Formula	Space group	System	Method	Remark	Result
LaNi$_2$P$_2$	I4/mmm	-	DFT (PBE)	-	electronic density of states near the Fermi level (within about 0.2 eV) 0.388 states/eV per atom
fluorite-type lutetium dihydride(111) surface	-	5.8 Å film	revPBE	-	electronic density of states near the Fermi level (within about 0.2 eV) 0.228 states/eV per atom
PdAu$_2$(001) surface	I4/mmm	18.1 Å film	DFT (PBE)	doubtful: the k-mesh, or the interpolation on it, may be too coarse	electronic density of states near the Fermi level (within about 0.2 eV) 0.417 states/eV per atom
ZrSeTe	P3m1	-	DFT (PBEsol)	-	electronic density of states near the Fermi level (within about 0.2 eV) 0.266 states/eV per atom; average v$_F$ 4.433 10⁵ m/s
IrCu5Al4	C2/m	(010) surface, 4.0 Å film	DFT (PBEsol)	-	electronic density of states near the Fermi level (within about 0.2 eV) 0.585 states/eV per atom
TiSi (titanium monosilicide)	Cmmm	(010)-oriented surface, 10.3 Å film	DFT (PBEsol)	-	electronic density of states near the Fermi level (within about 0.2 eV) 0.729 states/eV per atom
TaNb$_3$(110) surface	Fm$\bar{3}$m	11.6 Å film	WC	doubtful	electronic density of states near the Fermi level (within about 0.2 eV) 1.325 states/eV per atom
Zr$_3$NbC$_4$(11$\bar{2}$0) surface	R$\bar{3}$m	6.6 Å film	DFT (PBE)	-	electronic density of states near the Fermi level (within about 0.2 eV) 0.389 states/eV per atom
TiMo	Cmmm	(100) surface, 9.4 Å film	DFT (PBE)	-	electronic density of states near the Fermi level (within about 0.2 eV) 1.271 states/eV per atom
mitrofanovite Pt$_3$Te$_4$	-	-	DFT (PBEsol)	-	electronic density of states near the Fermi level (within about 0.2 eV) 0.337 states/eV per atom
alpha-lanthanum metal(0001) surface	-	15.2 Å film	DFT (PBE)	-	electronic density of states near the Fermi level (within about 0.2 eV) 1.700 states/eV per atom
NbTaC$_2$	P4/mmm	-	DFT (PBE)	-	electronic density of states near the Fermi level (within about 0.2 eV) 0.337 states/eV per atom; average v$_F$ 8.670 10⁵ m/s
CoNiGeSi(100) surface	P2$_1$	13.5 Å film	PW91	-	electronic density of states near the Fermi level (within about 0.2 eV) 0.526 states/eV per atom
Heusler VMn2Al	Fm-3m	(110) surface, 8.1 Å film	DFT (r2SCAN)	doubtful	electronic density of states near the Fermi level (within about 0.2 eV) 0.499 states/eV per atom; spin polarization near the Fermi level 3.22 %; largest on-site spin moment 3.717 μB
W2MoSi6	Fmmm	-	DFT (PBE)	-	electronic density of states near the Fermi level (within about 0.2 eV) 0.077 states/eV per atom
Nb (niobium metal)	-	(110)-oriented surface, 4.7 Å film	DFT (LDA)	-	electronic density of states near the Fermi level (within about 0.2 eV) 1.395 states/eV per atom
TaNbC(11$\bar{2}$0) surface	P3m1	6.3 Å film	DFT (PBE)	-	electronic density of states near the Fermi level (within about 0.2 eV) 0.942 states/eV per atom
TaMo3N4	-	(10-10) film, about 7 Å thick, with As for the outermost N	DFT (LDA)	-	electronic density of states near the Fermi level (within about 0.2 eV) 0.644 states/eV per atom
Al3Co	Pm-3m	(111) surface, 4.3 Å film	DFT (PBE)	-	electronic density of states near the Fermi level (within about 0.2 eV) 0.750 states/eV per atom
Ir (iridium)	-	(001)-oriented surface, 7.7 Å film	DFT (PBE)	-	electronic density of states near the Fermi level (within about 0.2 eV) 1.538 states/eV per atom
LiAuSn(11$\bar{2}$0) surface	P6$_3$/mmc	7.1 Å film	DFT (PBE)	-	electronic density of states near the Fermi level (within about 0.2 eV) 0.453 states/eV per atom
In	-	(111) film, about 9 Å thick, with Ta for the outermost In	DFT (PBE)	-	electronic density of states near the Fermi level (within about 0.2 eV) 1.290 states/eV per atom
AgGaSeTe	Cm	-	r²SCAN+rVV10	-	electronic density of states near the Fermi level (within about 0.2 eV) 0.378 states/eV per atom; average v$_F$ 7.139 10⁵ m/s
Cu2Sb	P4/nmm	(001) surface, 18.5 Å film	WC	-	electronic density of states near the Fermi level (within about 0.2 eV) 0.342 states/eV per atom